{"compound": "tetragonal Ti2TaSi2", "space_group": "No. 127", "method": "SevenNet-0 (machine-learned potential)", "lowest optical phonon at the zone centre (negative if imaginary) [cm⁻¹]": 66.58}
{"compound": "monoclinic RhCuTe4", "space_group": "No. 10", "system": "pressurized to 8 GPa", "method": "HSE06", "lowest optical phonon at the zone centre (negative if imaginary) [cm⁻¹]": 74.73}